Simulation summary

[harmonic transition-state theory on rev-vdW-DF2] breakdown of CCO already adsorbed on iridium (100) into CO* and adsorbed C (remark: this method missed its lab check on barriers): decadic logarithm of the forward rate coefficient in s⁻¹ at 200 °C = 6.7, decadic logarithm of the forward rate coefficient in s⁻¹ at 300 °C = 7.8, decadic logarithm of the forward rate coefficient in s⁻¹ at 400 °C = 8.5, log₁₀(k_−1/s⁻¹), reverse step, per site with θ = 1 for each reacting adsorbate, T = 300 °C = -1.0